Computed values

* orthorhombic HfZrZn$_4$ (Immm, No. 71), (100) surface, 6.4 Å film: HSE06 hybrid DFT density of states within about 0.2 eV of the Fermi energy 0.737 states/eV per atom
* monoclinic Pd$_4$Au$_2$Cu$_5$ (C2/m, No. 12), (100) surface, 12.8 Å film: optB88-vdW (remark: doubtful: it includes the strain energy of another functional's geometry) surface energy σ 1.82 J m-2
* Au4CuGa2 (Pbam), neutral Ga-on-Cu antisite, 28-atom cell: vdW-DF3-opt2 density of states within about 0.4 eV of the Fermi energy 0.290 states/eV per atom
* rhombohedral Ca$_3$Ni$_7$SiGe (R3m, No. 160): DFT (PBEsol) bulk modulus 110 GPa